First-principles data

AlInO3 (R32), -1.5% uniaxial strain along [1-100] by SevenNet-0 (machine-learned potential) => strain energy 1.695 meV/atom, tension-positive uniaxial stress -3.311 GPa
RuZrC (P-62m), +2.4% biaxial strain in the (11-20) plane by PBE (remark: doubtful) => strain energy 19.68 meV/atom
ordered W0.2Mo0.8As0.8P0.2 (Cm), +0.8% biaxial strain in the (001) plane by PET-MAD-S 1.6 (machine-learned potential) => strain energy 2.435 meV/atom, half-trace of the in-plane stress tensor (compression negative) 3.082 GPa
WTaS4, two-dimensional crystal, +2.25% uniaxial strain in its plane, at right angles to a shortest lattice vector by PET-OMAD-S (machine-learned potential) => strain energy 4.753 meV/atom, uniaxial stress (tension positive) 2.244 N/m
Hf4Sn2SiGeO16 (P-4m2), -0.8% uniaxial strain along [110] by r2SCAN => strain energy 0.306 meV/atom, tension-positive uniaxial stress -0.900 GPa
VTiNb2O8 (Cm), -1.6% biaxial strain in the (001) plane by MACE-MPA-0 (machine-learned potential) => strain energy 5.471 meV/atom, half-trace of the in-plane stress tensor (compression negative) -4.138 GPa
Pb6PAs3 (R-3m), +1% biaxial strain in the (0001) plane by LAK (remark: doubtful: it includes the strain energy of another functional's geometry) => strain energy -4.301 meV/atom
Li6AsO5Cl (F-43m), +1.5% biaxial strain in the (001) plane by rSCAN => strain energy 1.590 meV/atom, half-trace of the in-plane stress tensor (compression negative) 1.497 GPa
ZnTe (P63mc), -0.5% uniaxial strain along [0001] by PBEsol => strain energy 0.234 meV/atom, tension-positive uniaxial stress -0.428 GPa
Pb2MgSe2Te (Imm2), -1.5% biaxial strain in the (010) plane by PBEsol => strain energy 6.028 meV/atom, half-trace of the in-plane stress tensor (compression negative) -2.391 GPa
Ge2N2O (Imm2), -3% uniaxial strain along [010] by PBE => strain energy 6.019 meV/atom, tension-positive uniaxial stress -4.395 GPa
ordered ZnSe0.5Te0.5 (P3m1), -0.75% biaxial strain in the (11-20) plane by PBE => strain energy 0.971 meV/atom, half-trace of the in-plane stress tensor (compression negative) -0.690 GPa